Formula; Space group; Method; Remark; Largest atomic moment [μB]; Magnetisation [T]; Size of the spin polarisation at Fermi level [%]; Lead of parallel spins over the best other order [meV per magnetic atom]
trigonal BaScCo3 intermetallic; P3m1; r2SCAN meta-GGA; the magnetic order is undecided; 1.91; 0.38; 46; 1